Simulation summary

crystal, case, theory, remark, site-projected s spin magnetisation (PAW sphere) [electrons], p-orbital spin population in the atom's PAW sphere [electrons], l = 2 spin population in the atom's PAW augmentation sphere [electrons]
amorphous InGaZnO4 of low density (5.24 g/cm³), "In atom (neighbours O at 2.09, 2.12, 2.16, 2.16 and 2.21 Å; nearest metal Ga at 3.00 Å; 4.37 Å from the defect) at interstitial H (charge 0; as H on metal; nearest metals Zn at 1.7 Å, Zn at 1.8 Å, In at 3.0 Å, Zn at 3.1 Å and Ga at 3.5 Å)", LAK on r²SCAN geometries, a learned potential made the glass; the structure isn't a minimum in HSE06; this form is never the stable one in HSE06, -0.002, 0.000, 0.002